Calculated properties

Q: What does r²SCAN with a full core hole give for an O atom (neighbours Ga at 1.79 Å (which has 4 O), Ga at 1.82 Å (4 O), In at 2.55 Å (4 O); 2.3 Å from the defect) at an O vacancy (charge 0; the missing O was bonded to 2 In and 1 Ga; nearest metals In at 1.0 Å, In at 2.2 Å, Ga at 2.9 Å, Ga at 3.4 Å and Zn at 3.7 Å) in a-InGaZnO₄ obtained at a quenching rate of 270 K ps⁻¹ (remark: such values missed their lab check; a learned potential made the glass; the structure isn't a minimum in HSE06)?
A: The shift of the onset of the O K-edge absorption (relative to the same atom without the defect) is -0.98 eV and the shift of the centroid of the O K-edge absorption (relative to the same atom without the defect) is -0.15 eV.